Calculated properties

1. diffusive transport of bismuth along the Rh(111)/TiN(111) coincidence interface (TiN terminated by Ti), lattices matched 16:13 by surface cells, in-plane rotation 13.9°, TiN lattice strained to fit by -0.4% and -0.4%: GGA-PBEsol (remark: the same calculation in r2SCAN missed its lab check; an idealized interface) Em of the substitutional Bi–Rh vacancy pair along [-101] 2.25 eV, Em of the substitutional Bi–Rh vacancy pair along [1-21] 2.25 eV